ordered Cs₁.₅Na₁.₅P in P3m1 / SCAN (remark: doubtful: it includes the strain energy of another functional's geometry) / formation energy -0.34 eV/atom
Ba₄Zn₆TlSiSn₈ in I4̄2m / HSE06 / formation energy -0.39 eV/atom
ScPb₂TaO₆ in P2₁/c / HSE06 / theoretical smallest direct gap 3.640 eV / energy relative to the Fm-3m structure -17.02 meV/atom
TiReFe₄ in F4̄3m / rSCAN / density of states within about 0.2 eV of the Fermi level 0.614 states/eV per atom / spin polarisation near the Fermi level 2.91 % / largest spin moment on one atom 2.583 μB
ordered Al₀.₂₅Ga₀.₇₅SCl in Cm / PET-OMAD-S+D3(BJ) (machine-learned potential) / bulk modulus 25 GPa
MnFe₅CoGe in P2/m / PBEsol / spin polarisation near the Fermi level 2.94 % / largest spin moment on one atom 2.401 μB
BeCd₆Se₇ in R3 / HSE06 / volume 26.9 Å³/atom
MnIr₃Pd in Imm2 / MACE-MPA-0 (machine-learned potential) (remark: not the ground state) / shear modulus (Hill average) 123.6 GPa / Young's modulus (Hill average) 318.9 GPa / Poisson's ratio (Hill average) 0.290 / longitudinal speed of sound in a polycrystal 4.931 km/s / transverse speed of sound in a polycrystal 2.679 km/s / elastic Debye temperature 367.2 K
Ir₂Te in P6₃/mmc, lattice parameters set to Pt₂Te values / SevenNet-l3i5 (machine-learned potential) / elastic constant C44 38.38 GPa / Poisson's ratio (Hill average) 0.398 / longitudinal speed of sound in a polycrystal 3.853 km/s / transverse speed of sound in a polycrystal 1.584 km/s / elastic Debye temperature 196.1 K
TiS₂O₆ in P3̄m1, lattice parameters set to ZrS₂O₆ values / rev-vdW-DF2 / median energy of the optical transitions 4.155 eV
Lu₄CuIn₃ in P4/mmm, (001)-plane biaxial strain: +1.6% / r²SCAN / theoretical band gap 0.00 eV
HfPdNiAl in F4̄3m / HISS / lowest optical phonon at the zone centre (negative if imaginary) 63.87 cm⁻¹
BaIrAlO₆ in P3̄1m / SevenNet-l3i5 (machine-learned potential) / transverse speed of sound in a polycrystal 2.281 km/s / elastic Debye temperature 309.9 K
MnAlSn in P4/nmm / r²SCAN / magnetic moment 0.80 μB/atom
AuPd2Sn2 in Pmma / PBEsol / volume 18.6 Å³/atom
Sc₂RuPd in Fm3̄m, lattice parameters set to Sc₂RuNi values / HLE17 / density of states within about 0.2 eV of the Fermi level 0.467 states/eV per atom / mean Fermi velocity 4.393 10⁵ m/s
LaZrAgN in Cmcm, (100)-plane biaxial strain: -1% / vdW-DF-C09 / density of states within about 0.2 eV of the Fermi level 0.655 states/eV per atom
ordered Ta₀.₃₇₅Nb₀.₆₂₅ in R32 / MACE-MPA-0 (machine-learned potential) / lowest optical phonon at the zone centre (negative if imaginary) 78.35 cm⁻¹
TaCo2Al in Fm-3m, +2% biaxial strain in the (110) plane / WC / volume 13.2 Å³/atom
ordered Cu₂Cd₀.₅Hg₀.₅I₄ in Amm2 / HSE06 / density 5.471 g/cm³ / mean distance to the nearest neighbour 2.670 Å / lattice constant a 8.732 Å / lattice constant b 8.732 Å / lattice constant c 12.60 Å / mean distance from the I site to its 3 nearest neighbours 2.706 Å
VAg₆In in P4/mmm / HSE06 (remark: not the ground state) / volume 18.3 Å³/atom
SrPdCoAl5 in Imm2 / PBEsol / lowest optical phonon at the zone centre (negative if imaginary) 90.40 cm⁻¹
NaP₃O₄Br₂ in Amm2 / HSE06 / formation energy -0.91 eV/atom
PrVOSe2 in C2/m, -1.5% biaxial strain in the (001) plane / PBEsol / magnetic moment 0.80 μB/atom